{"formula": "Ni₃Ca₂Li₃N₃", "sg": "P2/m", "case": "double counting: following, bands: r2scan, kelvin: 600", "xc": "r²SCAN+DMFT at 600 K", "magnetic-ion contribution to the states at the poorer edge of the DMFT gap (0 if there is no gap or a wide band sets it) [%]": 0.00}
{"formula": "Bi₄Pd₄Zr₃", "sg": "P4̄3m", "xc": "DFT (r2SCAN)", "E_form [eV atom⁻¹]": -0.57}